Simulation summary

At the r²SCAN level, interstitial B at the MoSi₂(110)/TaN(0001) coincidence interface (tetragonal MoSi₂, Ta-terminated WC-type TaN) (area per solute 0.71 nm², supercell with 4:9 surface cells, rotation angle 0.1°, in-plane strains in TaN of 2.8% and 2.5%) (remark: not checked against measurements; an idealized interface, with no sites tried inside the TaN; the host has moments that may be an artifact; the conductor would break within itself first) shows a free-surface segregation energy (interstitial, bulk MoSi₂ reference, solute on the TaN fracture face, negative = binding) of -2.49 eV.